First-principles data

| Formula | Case | Functional | Remark | d_Br-Zr (new bond, product) [angstrom] |
|---|---|---|---|---|
| fluorinated monoclinic ZrO2(-111), with 18.0 F per nm² | ligand transfer F* + SiBr4 → Br* + SiFBr3, which hands Br to a top Zr atom (originally bonded to 5 F and 3 O), 1.33 nm² cell | r2SCAN+rVV10 | the product has a lower form; the starting site has a lower form; the surface is metastable, as it has a lower form | 2.76 |